DFT results

According to r2SCAN+SOC, a neutral Zn-site vacancy (VZn) (next to 8 Au and 4 Zn) in Au2 Nb1 Zn3 (P4/mmm, No. 123) (simulation box of 24 atoms) has a near-Fermi-level density of states (DOS, window half-width ≈ 0.4 eV) of 0.413 states/eV per atom. At the SevenNet-l3i5+D3(BJ) (machine-learned potential) level, Cd1 I1 Sb1 (P2₁/m, No. 11) (remark: doubtful: it relaxed to a cell whose proportions differ from the given one's by over 8%) shows a V/N of 36 Å³/atom. According to r²SCAN, the (100) surface plane of Cu1 La3 (Imm2, No. 44) (7.2 Å slab) has a surface energy σ of 0.9 J/m^2. At the HSE06 level, As on the Si site (AsSi) (8-fold site) in La1 Rh6 Si4 (P6̄m2, No. 187) (1 of 12 replaced) shows a ΔE_sub of 0.5 eV. According to SevenNet-0 (machine-learned potential), Ga1 Ge1 Mg4 Pt2 (P6̄m2, No. 187) has a V/N of 18 Å³/atom. According to rVV10, a neutral native Hf interstitial (Hfᵢ) in Hf1 Pt3 S2 Se6 (Cm, No. 8) (supercell size: 24 atoms, reference: pure elements) (remark: doubtful: it relaxed to a cell whose proportions differ from the given one's by over 8%) has a defect formation enthalpy ΔH_f of -1.3 eV. At the LDA level, Hf on the Nb site (HfNb) (site 4 of 4) in N7 Nb4 Ta3 (Amm2, No. 38) (Hf doping level: 25%) shows a near-Fermi-level density of states (DOS, window half-width ≈ 0.4 eV) of 0.254 states/eV per atom. At the PBEsol level, Hg on the Al site (HgAl) (site 1 of 2) in Al4 C5 Zr2 (R3̄m, No. 166) (Hg doping level: 8.33%) shows a near-Fermi-level density of states (DOS, window half-width ≈ 0.4 eV) of 0.221 states/eV per atom. At the r²SCAN level, a neutral I-site vacancy (VI) in beta-silver mercury iodide (simulation box of 35 atoms) shows an average outward displacement of the defect's nearest neighbors of 1.331 angstrom and a maximum displacement of a host atom from its unrelaxed position of 1.938 angstrom. According to HSE06, O on the N site (ON) (next to 4 Al and 2 In) in Al3 In1 N6 Sc2 (Pmm2, No. 25) (1 of 24 replaced) (remark: doubtful: it includes the strain energy of another functional's geometry) has a ΔE_sub of -2.0 eV. At the MACE-MPA-0 (machine-learned potential) level, Al3 Pt1 W2 (R3̄m, No. 166) shows a V/N of 14 Å³/atom. At the r²SCAN level, the (100) surface of Cd3Zn2SeTe4 (I-4m2) (8.8 Å film) shows a surface energy σ of 0.3 J/m^2. At the r²SCAN level, Fe2Co3PdPt (Cm) shows a near-Fermi-level density of states (DOS, window half-width ≈ 0.4 eV) of 0.803 states/eV per atom, a spin polarisation in the vicinity of the Fermi level of -68.89 % and a maximum local spin moment of 2.961 Bohr magnetons. According to LDA, Lu on a lattice site (LuCr) (14-fold site) in chromium (Pm3̄n, No. 223) (Lu doping level: 12.5%) has a near-Fermi-level density of states (DOS, window half-width ≈ 0.4 eV) of 1.115 states/eV per atom. At the r2SCAN+D3(BJ)-ATM level, the (101̄0) surface plane of ordered TaW₄.₅Mo₀.₅ (P3̄m1, No. 164) (3.9 Å slab) shows a near-Fermi-level density of states (DOS, window half-width ≈ 0.2 eV) of 0.756 states/eV per atom. According to vdW-DF-C09, Ba2Y2SbAs (Cmcm) (remark: doubtful: it includes the strain energy of another functional's geometry) has an E_form of -1.0 eV/atom.